DFT results

Calculations on K/1H-MoSe2 monolayer with one upper-face Se monovacancy (one K atom, no substrate) with r2SCAN+rVV10 (remark: this method missed its lab check) yield a maximum binding energy over all sites, relative to the free atom (positive = bound) of 2.80 eV, an ETS (through-sheet penetration, free atom = 0) of 5.07 eV, an energy at the most stable site relative to bulk K of -1.87 eV, a transition-state energy for passing through the sheet, relative to bulk K of 5.99 eV, a relative energy of the deepest site (zero: adatom on pristine sheet) of -1.18 eV and a transition-state energy of through-layer migration, adatom on the pristine layer as reference of 6.68 eV.

With HSE06+rVV10 on r2SCAN+rVV10 geometries, we obtain for one Mo atom on free-standing monolayer h-BN with a 21.8° tilt boundary of pentagons and heptagons, with B-B bonds (remark: the same calculation in r2SCAN+rVV10 missed its lab check) a maximum binding energy over all sites, relative to the free atom (positive = bound) of 0.61 eV, an ETS (through-sheet penetration, free atom = 0) of 2.67 eV, a relative energy of the deepest site (zero: adatom on pristine sheet) of -0.38 eV and a transition-state energy of through-layer migration, adatom on the pristine layer as reference of 2.90 eV.